Calculations on P at the N position neighboring interstitial F in gallium nitride (charge 0, spin 1/2, about Cs symmetry, nucleus: Ga with 4 N at 1.96 to 1.98 Å, 3.18 Å from the atom with the most spin) with PBEsol on HSE06 geometries (remark: this charge is never the stable one) yield a nuclear quadrupole coupling constant (NQCC) of gallium-69 of -5.63 MHz and a N↑ − N↓ in the atom's Voronoi cell of 0.001 electrons.

Calculations on Li at the Zn position neighboring interstitial H in IGZO (P2/m) (Ga and Zn ordered in rows, charge +1, spin 1/2, about C1 symmetry, nucleus: Ga with 5 O at 1.85 to 2.11 Å, 1.97 Å from the atom with the most spin) with HSE06 yield a nuclear quadrupole coupling constant (NQCC) of gallium-69 of 23.9 MHz, a η_Q of 0.59, a N↑ − N↓ in the atom's Voronoi cell of -0.010 electrons, a local s-channel spin population (PAW-sphere projection) of -0.004 electrons, a local p-channel spin population (PAW-sphere projection) of -0.008 electrons and a d-projected spin magnetization within the atom's PAW sphere of -0.001 electrons.

Calculations on a Ga vacancy in β-gallium oxide (charge -2, spin 1/2, on the Ga site with 4 O at a mean 1.84 Å, about Cs symmetry, nucleus: Ga with 6 O at 1.91 to 2.11 Å, 1.98 Å from the atom with the most spin, mean of 2 alike) with r²SCAN on HSE06 geometries (remark: the state is in doubt) yield a nuclear quadrupole coupling constant (NQCC) of gallium-69 of 11.1 MHz and a N↑ − N↓ in the atom's Voronoi cell of -0.008 electrons.